* extra iridium atom in amorphous SiOₓ where x = 1.75, charge +3, mean over cells' lowest sites: r2SCAN meta-GGA (remark: this method missed its lab check; the glass is a bond-switching model) nearest-neighbor distance of Ir 2.21 angstrom